Simulation summary

Formula & Space group & Functional & Result \\
\hline
F5 H8 N2 Nb1 O1 & C2/c & r²SCAN+rVV10 & mean Bader basin volume (N) 14.6 Å³; mean Bader basin volume (H) 2.4 Å³; mean Bader basin volume (Nb) 8.9 Å³; mean Bader basin volume (O) 15.4 Å³; mean Bader basin volume (F) 15.2 Å³ \\
O1 Zr2 & P-31m & r²SCAN & mean Bader basin volume (Zr) 18.6 Å³; mean Bader basin volume (O) 10.5 Å³ \\
C12H7Cl4NO2S & P-1 & r²SCAN+rVV10 & mean Bader basin volume (C) 10.4 Å³; mean Bader basin volume (H) 5.7 Å³; mean Bader basin volume (O) 16.9 Å³; mean Bader basin volume (N) 13.8 Å³; mean Bader basin volume (S) 5.5 Å³; mean Bader basin volume (Cl) 30.4 Å³ \\
ordered NbSe1.5S0.5 & P-6m2 & r²SCAN+rVV10 & mean Bader basin volume (Nb) 13.6 Å³; mean Bader basin volume (Se) 26.5 Å³; mean Bader basin volume (S) 24.6 Å³ \\
C5 Mo1 Zr4 & R-3m & r²SCAN & mean Bader basin volume (Zr) 11.3 Å³; mean Bader basin volume (Mo) 12.1 Å³; mean Bader basin volume (C) 13.4 Å³ \\
Ti2 W1 Zr1 & P4/mmm & r²SCAN & mean Bader basin volume (Zr) 21.9 Å³; mean Bader basin volume (Ti) 12.7 Å³; mean Bader basin volume (W) 24.9 Å³ \\
CrFe3 & Pm-3n & r²SCAN & mean Bader basin volume (Cr) 11.4 Å³; mean Bader basin volume (Fe) 12.4 Å³ \\
Al7 Hf3 Pd2 & R-3m & r²SCAN & mean Bader basin volume (Hf) 16.9 Å³; mean Bader basin volume (Pd) 25.6 Å³; mean Bader basin volume (Al) 13.8 Å³ \\